Simulation summary

At the r2SCAN+rVV10 with PBEsol's Born charges and ε∞ level, Al-doped anatase TiO2 with 2 Al substituting for Ti and 1 oxygen vacancy per 8 formula units (lowest arrangement found, (001) film at -2% biaxial strain, space group P1, the ideal anatase cell's axes a ≤ b, single domain at 0 K and fixed strain) (remark: this method missed its lab check; the anatase cell is partly reconstructed; functionals give different forms of the anatase cell) shows an out-of-plane dielectric constant between fields of ±1 MV/cm of 21.2, an electric-field-induced polarisation normal to the film plane at 1 MV/cm of 1.79 μC/cm2 and a volumetric energy storage density (ESD) at 1 MV/cm applied across the film thickness of 0.90 J/cm³.
According to PBEsol, rutile TiO2 with 2 Al for Ti and 1 O vacancy in 16 formula units (lowest arrangement found, stress-free, space group Cm, the ideal rutile cell's axes a ≤ b, single domain at 0 K and fixed strain) (remark: the same calculation in r2SCAN+rVV10 missed its lab check; functionals disagree on whether it's polar; seems to include a switch that may be irreversible; the cell is polar, so this may be a frozen ferroelectric's response; undoped rutile TiO2 comes out much too soft) has a dielectric constant along c between fields of ±1 MV/cm of 271, a field-induced polarization at 1 MV/cm along c (stiffer field polarity) of 11.93 μC/cm2, a stored energy density at 1 MV/cm along c (stiffer field polarity) of 4.99 J/cm³, an electric polarisation induced by a 1 MV/cm field in the more polarisable sense of the c axis of 35.89 μC/cm2 and an energy storage density at 1 MV/cm in the softer direction along the c axis of 5.05 J/cm³.